Formula	Symmetry	Theory	Remark	Formation energy [eV per atom]	experimental value
WSi2	Pnma	optB88-vdW	doubtful: it includes the strain energy of another functional's geometry	-0.22	WSi2 (I4/mmm): formation enthalpy -91.8 kJ/mol
LaAg2InO2Se2	P4mm, No. 99	r2SCAN	-	-1.43	-